crystal  space group  functional  result
monoclinic V₅F₁₂  C2/m  r2SCAN+U  computed least direct gap 0.50 eV
KMnCrF6  F-43m  r2SCAN  volume 14 Å³/atom